[HSE06 on r²SCAN geometries] amorphous InGaZnO4 of low density (5.53 g/cm³), O atom (bonded to 1 Ga and 2 Zn at 1.83 to 1.90 Å), defect-free, quenched sample 4 (remark: such values missed their lab check; a learned potential made the glass): quadrupole coupling C_Q of ¹⁷O = 5.57 MHz